## Rh on Pd's site in amorphous Pd80Si20, mean over sites
PBEsol on r²SCAN geometries results
remark: not checked against measurements; a learned potential made the glass; some hops don't start from their lowest state; some hops differ from the host atom's; only 2 sites gave a value; sites were chosen for an easy hop of the host's atom
binding energy to a neighboring Pd vacancy (positive = attractive): -0.11 eV

## W_Pd in a-Pd78Cu6Si16, averaged over the different sites
RPBE on r²SCAN geometries results
remark: not checked against measurements; a learned potential made the glass; some hops differ from the host atom's; sites were chosen for an easy hop of the host's atom
binding energy to a neighboring Pd vacancy (positive = attractive): -0.11 eV